{"compound": "ordered HfS1.25Te0.75", "space_group": "Pm, No. 6", "system": "+0.8% uniaxial strain along [100]", "method": "HISS+SOC", "remark": "doubtful", "calculated bandgap energy [eV]": 0.44}
{"compound": "Cu2Mg2Ba", "space_group": "I4/mmm, No. 139", "system": "+1.5% uniaxial strain along [001], other dimensions held", "method": "PBEsol", "calculated bandgap energy [eV]": 0.00}